Al3Zr in #139, randomly distributed Cl_Zr substitutional defects, D0_23 structure, 5.8 defects per 100 lattice sites, i.e. 23% of the Zr sublattice by LDA on PBEsol geometries (remark: many defects may have changed form on relaxing) => DOS at EF 0.29 states/(eV atom)